Calculated properties

* tetragonal Zn₂Au₄Mg in I4/mmm, No. 139: r²SCAN free-carrier plasma frequency 6.87 eV, rms electron group velocity at EF 11.2 ×10⁵ m/s, electrical resistivity times electron MFP 12.6 ×10⁻¹⁶ Ω m², min. plasma freq. 6.08 eV, max. plasma freq. 7.24 eV, ρ × λ (best axis) 11.9 ×10⁻¹⁶ Ω m²
* monoclinic Sr₄Sb₂O₉ in P2₁/c, No. 14: r²SCAN formation energy from the elements -2.53 eV per atom
* orthorhombic YCs₃Sb₂ in Ibam, No. 72: r2SCAN+rVV10 E(VB) − E(VB−1) 0.22 eV
* cubic Fe₄VSc in F4̄3m, No. 216: r²SCAN bulk modulus B0 127 GPa